Compound; Space group; Functional; Volume per atom [Å^3/atom]
HfAs; #225; r2SCAN meta-GGA; 19.7
H5S7O12N3; #1; r²SCAN+D4; 15.1